crystal & space group & theory & remark & result \\
\hline
monoclinic NiP2 & C2/c & r2SCAN + spin-orbit coupling & The undoped crystal's own electrons and holes change the coefficient by 10 μV/K or more up to 10¹⁹ per cm³ at 600 K and up to 10²⁰ at 900 K, and the second set's often at heavier doping and lower temperature too. Those values, of which some even have their sign reversed, hang on the gap, and on giving electrons and holes the same relaxation time. r2SCAN usually makes a gap too narrow & Seebeck coefficient at zero doping and T = 300 K -362 μV/K; Seebeck coefficient at zero doping and T = 600 K -225 μV/K; Seebeck coefficient at zero doping and T = 900 K -176 μV/K \\
Ba$_6$BiP$_3$ & P2$_1$/m, no. 11 & r2SCAN + spin-orbit coupling & The undoped crystal's own electrons and holes change the coefficient by 10 μV/K or more up to 10¹⁸ per cm³ at 600 K and up to 10¹⁹ at 900 K, and the second set's often at heavier doping and lower temperature too. Those values hang on the gap, and on giving electrons and holes the same relaxation time. r2SCAN usually makes a gap too narrow. HSE06 gives these bands a gap of 0.78 eV & thermoelectric power of the undoped crystal along its lowest-resistivity direction at 300 K 288 μV/K; thermoelectric power of the undoped crystal along its lowest-resistivity direction at 600 K 288 μV/K; thermoelectric power of the undoped crystal along its lowest-resistivity direction at 900 K 242 μV/K; intrinsic Seebeck coefficient along the second most conductive axis at 300 K -639 μV/K; intrinsic Seebeck coefficient along the second most conductive axis at 600 K -415 μV/K; intrinsic Seebeck coefficient along the second most conductive axis at 900 K -345 μV/K \\